| crystal | symmetry | case | method | remark | result |
|---|---|---|---|---|---|
| monoclinic zirconia | - | strontium-for-zirconium substitution, charge -1, spin 1/2, about C1 symmetry, nucleus: Zr with 7 O at 2.05 to 2.25 Å, 3.14 Å from the atom with the most spin | hybrid DFT (HSE06) | this charge is never the stable one | ⁹¹Zr quadrupole coupling constant CQ -20.5 MHz; quadrupole asymmetry parameter 0.59; Voronoi spin population of the atom -0.004 electrons; Ns↑ − Ns↓ in the atom's PAW sphere -0.001 electrons; d-orbital spin population in the atom's PAW sphere -0.003 electrons |
| HfZrO4 | Pc | Cr on Hf's site, polar orthorhombic phase, Hf and Zr in alternate (001) planes, charge -1, spin 3/2, about C1 symmetry, nucleus: Zr with 7 O at 2.04 to 2.27 Å, 3.36 Å from the atom with the most spin | hybrid DFT (HSE06) | not checked against measurements | ⁹¹Zr quadrupole coupling constant CQ -22.1 MHz; quadrupole asymmetry parameter 0.66 |